Computed values

crystal	system	method	remark	¹⁷⁷Hf A-tensor eigenvalue of smallest magnitude [MHz]	¹⁷⁷Hf A-tensor eigenvalue of intermediate magnitude [MHz]	largest-magnitude principal value of the ¹⁷⁷Hf hyperfine tensor [MHz]
monoclinic hafnium oxide	O monovacancy adjacent to a La dopant on a Hf site (VO–LaHf), charge +2, spin 1/2, on the O site with 3 Hf at a mean 2.08 Å, about C1 symmetry, nucleus: Hf with 7 O at 2.06 to 2.18 Å, 4.34 Å from the atom with the most spin	HSE	the isotropic part lacks core polarization	3.52	3.82	7.33